{"formula": "Ba2Bi2Se7", "sg": "Imma", "xc": "MACE-MPA-0 (machine-learned potential)", "atomic volume [Å³ per atom]": 33.2}
{"formula": "Ca3Y", "sg": "Cmmm", "case": "at p = 4 GPa", "xc": "r²SCAN", "atomic volume [Å³ per atom]": 34.2}
{"formula": "CeGd2In3", "sg": "P4/mmm", "xc": "PBEsol+U", "atomic volume [Å³ per atom]": 25.8}
{"formula": "NaYSSe", "sg": "R3m", "xc": "optB88-vdW", "atomic volume [Å³ per atom]": 24.1}
{"formula": "Sn2PSe2", "sg": "R-3m", "case": "-1.6% [11-20] uniaxial strain", "xc": "rev-vdW-DF2", "atomic volume [Å³ per atom]": 24.4}
{"formula": "WCo2Al", "sg": "Fm-3m", "xc": "TM", "remark": "doubtful", "atomic volume [Å³ per atom]": 12.5}
{"formula": "Nb8Os", "sg": "I4/mmm", "xc": "GGA-PBEsol", "atomic volume [Å³ per atom]": 16.9}
{"formula": "YCu2Si", "sg": "Cmcm", "xc": "PET-OMAD-S (machine-learned potential)", "atomic volume [Å³ per atom]": 15.8}
{"formula": "Ta3Rh", "sg": "Cmcm", "xc": "HSE", "atomic volume [Å³ per atom]": 16.7}
{"formula": "MgRh6Ni", "sg": "C2/m", "xc": "PET-OMat-S (machine-learned potential)", "atomic volume [Å³ per atom]": 13.9}
{"formula": "Ag2CaSiS4", "sg": "Pmn2_1", "case": "+3% isotropic strain within the (001) plane", "xc": "SevenNet-0 (machine-learned potential)", "atomic volume [Å³ per atom]": 24.2}
{"formula": "Rh2CoPtAl4", "sg": "R-3m", "xc": "HSE", "atomic volume [Å³ per atom]": 13.2}